Calculated properties

* HCl* → Cl* + H* on Cl-precovered Mo(110) (8.9 Cl atoms/nm²), 1.12 nm² surface supercell: harmonic transition-state theory on rev-vdW-DF2 (remark: this method missed its lab check on clean surfaces' barriers; the layer rearranges into a higher form than its reference, and a lower one may exist; the barrier may be too high, as the path starts above the reactants' lowest state) log10 of the backward rate constant in s⁻¹ (300 °C, per site at unit coverages) 2.6
* elementary step Si$_{2}$* → 2Si* on the Ru(10$\bar{1}$5) surface: harmonic transition-state theory on RPBE//rev-vdW-DF2 log10 of the backward rate constant in s⁻¹ (300 °C, per site at unit coverages) 4.4
* SiH$_{2}$I$_{2}$(ads) → SiHI$_{2}$(ads) + H(ads) on TiSi(210) (Si termination, b < c < a setting): harmonic transition-state theory on optB88-vdW//rev-vdW-DF2 (remark: the same calculation in rev-vdW-DF2 missed its lab check on barriers; a bond is so stretched that an adsorbate may be little more than its pieces; it probably has a faster way to split) log10 of the backward rate constant in s⁻¹ (300 °C, per site at unit coverages) 8.4
* the reaction Ta(CH3)Br4* + H* → TaBr4* + CH4* on Al-terminated Al3Ta(110): harmonic transition-state theory on r²SCAN+rVV10//rev-vdW-DF2 (remark: the same calculation in rev-vdW-DF2 missed its lab check on barriers) log10 of the backward rate constant in s⁻¹ (300 °C, per site at unit coverages) -6.4